Simulation summary

According to hybrid DFT (HSE06), Zn7Se6Te (R3m, no. 160) has a volume of 24 Å³ per atom.

At the SevenNet-l3i5 (machine-learned potential) level, TiMo3Ga2C2 (P3m1, no. 156) shows a volume of 14 Å³ per atom.

According to r2SCAN+SOC, In2N (P6_3mc, no. 186) has a volume of 17 Å³ per atom.

According to rVV10, Y2GeCl2 (C2/m) has a volume of 26 Å³ per atom.